DFT-PBEsol gives Cu1 Sn1 Y1 (P6_3mc) a softest optical mode frequency at q = 0 (negative if unstable) of 103.0 cm⁻¹.
Experiment gives V2O5 (Pmmn) a band gap of 2.2 eV (indirect). DD-r2SCANH predicts that α-V2O5 (Pmmn) has a theoretical E_g of 3.99 eV.
r2SCAN+rVV10 predicts that O4 S1 Sb4 Te1 (Cmmm) has a theoretical E_g of 0.00 eV.
HISS predicts that Al1 In3 N3 P1 (P3m1) has a theoretical E_g of 0.28 eV.
DFT-HSE06 gives Lu1 O2 Rb1 (R-3m) a formation energy per atom of -2.54 eV/atom.
PET-MAD-S 1.6 (machine-learned potential) predicts that Ag1 Al6 Cu1 (P4/mmm) has a softest optical mode frequency at q = 0 (negative if unstable) of 95.08 cm⁻¹.
r2SCAN+SOC predicts that Ba2 Sc1 Sr1 (P4mm) has a formation energy per atom of 0.24 eV/atom.
DFT-HSE06 gives WMo3Te8 (Imm2) (-1.5% biaxial strain in the (010) plane) a theoretical lowest direct bandgap of 1.302 eV.
AM05 predicts that Cu3 Mo1 (Pmmn) (remark: doubtful: it includes the strain energy of another functional's geometry) has a formation energy per atom of 0.35 eV/atom.
DFT-PBEsol predicts that In2TeSe (Ima2) (remark: doubtful: the cell and its end members may not have kept one structure) has a formation energy referenced to the I4/mcm phases of InTe and InSe of 10.01 meV/atom.
DFT-PBEsol predicts that Ba8 P2 Pd1 Pt1 (C2/m) has a volume of 45.8 A^3/atom.
PET-OMat-S (machine-learned potential) gives corundum V2O3 (R-3c) (+2% biaxial strain in the (11-20) plane, other dimensions held) (remark: doubtful: it relaxed to a cell whose proportions differ from the given one's by over 8%) a softest optical mode frequency at q = 0 (negative if unstable) of 194.3 cm⁻¹.
DFT-r2SCAN gives MgSc2N (R-3m) (remark: without LO-TO splitting) an ω_max(Γ) of 459 cm⁻¹.
MACE-MPA-0 (machine-learned potential) predicts that Ag1 I6 Li1 Pb2 (R3) has an elastic stiffness coefficient c44 of 1.99 GPa, a ν_VRH of 0.436, a speed of sound (longitudinal, polycrystalline) of 1.916 km/s, a transverse sound velocity v_t of the polycrystalline aggregate of 0.643 km/s and an elastic-constant Debye temperature T_D of 64.10 K.
PET-OMAD-S (machine-learned potential) predicts that B2 Ga1 N1 P2 (P3m1) has an isotropic shear modulus μ (Hill approximation) of 116.4 GPa, a modulus of elasticity (Hill average) of 281.2 GPa, an elastic stiffness coefficient c11 of 330.0 GPa, an elastic stiffness coefficient c12 of 76.29 GPa, an elastic stiffness coefficient c13 of 62.74 GPa and an elastic stiffness coefficient c33 of 380.0 GPa.
DFT-r2SCAN predicts that La2Au2Zn4InGa (C222) (remark: doubtful: the cell and its end members may not have kept one structure) has a formation energy referenced to the I-4m2 phases of LaAuZn2In and LaAuZn2Ga of 0.565 meV/atom.
DFT-r2SCAN gives Fr1 In1 O2 (I-42d) a volume of 21.9 A^3/atom.
MS0 gives Al2 Cu1 Li1 S4 (I-4) (on the lattice of LiCuAl2Se4) a theoretical lowest direct bandgap of 2.205 eV.
DFT-PBEsol gives N2 O1 Sc1 Ta1 (Fmm2) an isotropic shear modulus μ (Hill approximation) of 48.92 GPa, a modulus of elasticity (Hill average) of 129.4 GPa, a ν_VRH of 0.323, a speed of sound (longitudinal, polycrystalline) of 5.085 km/s and a transverse sound velocity v_t of the polycrystalline aggregate of 2.602 km/s.
PET-OMat-S (machine-learned potential) gives Pt1 Si4 Ti1 Zr2 (Pm) a bulk modulus K of 141 GPa.
DFT-r2SCAN gives Br6 Lu1 Rb1 Zn1 (P312) a m_e* of 0.63 mₑ.
HISS predicts that Rb2Zn2OSeS (Cm) has a hole conductivity effective mass (directional harmonic mean) of 0.706 mₑ, an isotropic shear modulus μ (Hill approximation) of 20.36 GPa, a modulus of elasticity (Hill average) of 50.65 GPa, a Γ-point frequency of the computational cell's topmost phonon branch of 678.5 cm⁻¹, a formation energy referenced to the C2/m phases of Rb2Zn2OS2 and Rb2Zn2OSe2 of 4.616 meV/atom and a ν_VRH of 0.244.
HSE06@PBE predicts that Al4 As1 P2 Sb1 (Pmm2) has a theoretical lowest direct bandgap of 1.360 eV.
revTPSS gives Mo2RuAl3 (P63/mmc) (remark: doubtful: it includes the strain energy of another functional's geometry) a formation energy per atom of -0.29 eV/atom.